Computed values

- monoclinic CsUNbO$_6$ (P2$_1$/c): r2SCAN+U net magnetization 0.0 Bohr magnetons per atom
- cubic Fe$_2$CoRh (F$\bar{4}$3m): DFT (PBE) net magnetization 2.1 Bohr magnetons per atom
- trigonal WPN$_3$ (P31m): r2SCAN meta-GGA (remark: the magnetic order is undecided) net magnetization 0.1 Bohr magnetons per atom
- orthorhombic CsCu$_2$I$_2$Br (Cmcm): r2SCAN+rVV10 net magnetization 0.0 Bohr magnetons per atom
- trigonal ZrSeS (P3m1): r2SCAN+rVV10 net magnetization 0.0 Bohr magnetons per atom
- tetragonal AcNbO$_4$ (I4$_1$/a): r2SCAN meta-GGA net magnetization 0.0 Bohr magnetons per atom
- rhombohedral LaUIr$_2$ (R$\bar{3}$m): DFT (PBE) net magnetization 0.3 Bohr magnetons per atom
- monoclinic Ca$_4$Cu$_3$Zn$_5$ (Pm): r2SCAN meta-GGA net magnetization 0.0 Bohr magnetons per atom